First-principles data

We ran r2SCAN+U+rVV10 on CsCaTiBr6 [C2] and found that its distance to the convex hull is 55 meV atom⁻¹ and its mass density is 3.35 g/cc.